Simulation summary

CdRbScSe3 (Cmcm, #63) | PBEsol (remark: without LO-TO splitting) | highest phonon wavenumber at q = 0 (without LO–TO splitting): 247 cm-1
As2Ba3O5Sc2 (C2/m, #12) | r2SCAN | density ρ: 5.20 g/cm3 | E_coh per atom: 5.60 eV/atom | DOS at EF: 0.097 per eV per atom
AgIrO3 (Cmcm, #63) | r2SCAN, for the best-conducting or the mean polarisation | lowest plasmon energy ħω_p (highest-conductivity or averaged polarization): 8.81 eV
Li3N-type sodium nitride | r2SCAN with spin-orbit coupling | signed inversion gap at the r2SCAN level (positive if normal, negative if inverted): -0.44 eV